First-principles data

- TiAl3-type VPt3 (100) surface, thickness t = 7.7 Å: GGA-PBEsol DOS near EF (about ±0.2 eV) 1.131 states/eV per atom, spin polarization near the Fermi level 10.12 %, max. atomic spin moment ms 0.852 Bohr magnetons
- tetragonal Hf5C4N (100) surface (space group #87), thickness t = 10.9 Å: HSE06 hybrid DFT theoretical bandgap 0.00 eV
- tetragonal In2SnSe (110) surface (space group #122), thickness t = 6.7 Å: GGA-PBEsol γ_surf 0.42 J m⁻²
- monoclinic ScTi3Co2Ni6 (space group #8): SevenNet-l3i5 (machine-learned potential) bulk modulus B0 166 GPa
- TaAu2Cu, (110) film, about 8 Å thick: HSE06 hybrid DFT DOS near EF (about ±0.2 eV) 0.565 states/eV per atom
- monoclinic ordered Sn0.2Si0.8C (space group #8), boron replacing carbon (site 2 of 5), on 1 of 15 sublattice sites: SCAN (remark: doubtful: it includes the strain energy of another functional's geometry) substitution energy E_sub 1.68 eV
- monoclinic MoSi3C4 (010) surface (space group #8), thickness t = 4.6 Å: GGA-PBEsol theoretical bandgap 0.00 eV
- rhombohedral Sr2Ir3Rh (space group #166), sodium replacing strontium, on 1 of 8 sublattice sites: DFT-LDA DOS near EF (about ±0.4 eV) 1.049 states/eV per atom
- Sr3PdP4 (space group Immm): GGA-PBEsol DOS near EF (about ±0.2 eV) 0.271 states/eV per atom
- Ge4Si (space group C2/m): GGA-PBEsol E_f 0.01 eV per atom
- K3Ni2F7 (space group I4/mmm), Se substituting for F (site 3 of 3), 1 in 14: LDA+U (remark: not the ground state; doubtful: the moment doesn't fit the electron count, so bands are partly filled on this k-mesh) net μ_spin per cell 8.38 Bohr magnetons, max. atomic spin moment ms 1.806 Bohr magnetons
- In2Ga2Se3Te (space group Pm): r2SCAN+D3(BJ)-ATM E_f -0.58 eV per atom